Computed values

According to r2SCAN, YbCdTiSbO7 [Imma] has a magnetization of 0.088 T.
At the r2SCAN level, La2Ni8RhAl [Cmmm, No. 65] shows a magnetization of 0.14 T and a spin polarization at EF of -34 %.
According to r2SCAN, BaCu2Si [Pmmn, No. 59] has an interband ε2 at 0.5 eV of 24, an interband ε2 at 0.75 eV of 27, an interband ε2 at 1 eV of 27, an interband ε2 at 1.25 eV of 19, an interband ε2 at 1.5 eV of 19 and an interband ε2 at 2 eV of 14.
According to r2SCAN, Ag3Sb4F24 [I-43d, No. 220] has a B of 23.0 GPa.
At the r2SCAN level, ZnSn [P63/mmc] shows a worst-axis ρ0λ of 9.39 ×10⁻¹⁶ Ω m².
At the r2SCAN level, LaAu6Ga4 [P-6m2] shows an unscreened plasma frequency of 4.84 eV, a r.m.s. Fermi speed of 6.75 ×10⁵ m/s, an interconnect figure of merit ρλ of 15.9 ×10⁻¹⁶ Ω m², a min. plasma freq. of 4.54 eV, a Drude plasma energy (maximum over directions) of 5.39 eV and an electrical resistivity times electron mean free path (ρ·λ) for transport along the best axis of 12.3 ×10⁻¹⁶ Ω m².
According to HSE06, Li2TiGeO5 [P4/nmm] has a calculated Eg of 5.55 eV.
At the r2SCAN level, BaAgSn3 [I4mm] shows a width of the hyperbolic region of 0.00 eV and an average interband ε₂ between 800 and 2500 nm of 32.
According to r2SCAN, Rb4TiO4 [P-1] has a ΔEf of -2.21 eV/atom.
At the r2SCAN level, Ba3SrIr2O9 [C2/c, No. 15] shows a 5p orbital population per Ba atom (occupied states) of 5.9, an occupied Ba 5p band center relative to the valence band maximum of -12.22 eV, a 5d orbital population per Ir atom (occupied states) of 6.3, an occupied Ir 5d band center relative to the valence band maximum of -4.63 eV, a 2p orbital population per O atom (occupied states) of 5.0 and an occupied O 2p band center relative to the valence band maximum of -3.39 eV.
At the HSE06 level, LaHBrF [R-3m] shows a calculated smallest direct gap of 5.66 eV and a calculated fundamental gap including spin–orbit effects of 5.16 eV.
At the r2SCAN level, Eu3Sb5O12 [I-43m, No. 217] shows a shortest Sb–O distance of 1.96 angstrom and a shortest Eu–O distance of 2.29 angstrom.